Simulation summary

Within PBEsol ΔSCF on r²SCAN+rVV10 geometries, a W atom (in F5W; bonded to 5 F, and to O of the surface) of the adsorbed product of the step O-H* + WF6 → O-WF5* + HF on Ge(100)-(2×1), with one OH and one H on each dimer, and every OH on the same side of the row (coverage 0.78 per nm²) (remark: not checked against measurements; the product may have lower forms; less sure, as electrons probably drifted into a level that the hole pulls down; less sure for a transition metal in a compound) is found to have a core-level W 4f7/2 binding-energy shift (relative to W bonded to 6 F in gaseous WF6) of -5.06 eV.

Within DFT (r2SCAN), the 15 O atoms (those within 4 Å of the defect) at an O vacancy holding two H (charge 0; as two H on metals; the missing O was bonded to 2 In and 2 Zn; nearest metals Zn at 1.9 Å, In at 2.4 Å, Zn at 2.6 Å, In at 2.8 Å and Zn at 3.0 Å) in amorphous In-Zn oxide (In:Zn = 1:2) (remark: not checked against measurements; a learned potential made the glass) is found to have a mean initial-state O 1s binding-energy shift (relative to the same atoms without the defect) of 0.00 eV.

a single Cu adatom at a densely packed step edge of Au(100) was studied in DFT (PBEsol) (remark: the same calculation in r2SCAN+rVV10 missed its lab check on metal adatoms), where its adsorption energy at the step's foot, from the free atom (negative if bound) equals -3.736 eV.

H_i in a-In-Ti-O (In:Ti = 5:1) (155-atom supercell, sample 5) was studied in HSE06 (relaxed in HSE06) + transition-state theory with r²SCAN prefactors (remark: a learned potential made the glass; the activation energy is too high, to judge by measurements on In-Ga-Zn oxides), where its log10 of the defect's diffusivity in cm²/s (charge +1, at 100 °C) equals -18.1, its log10 of the defect's diffusivity in cm²/s (charge +1, at 200 °C) equals -14.5, its log10 of the defect's diffusivity in cm²/s (charge +1, at 300 °C) equals -12.1 and its log10 of the defect's diffusivity in cm²/s (charge +1, at 400 °C) equals -10.4.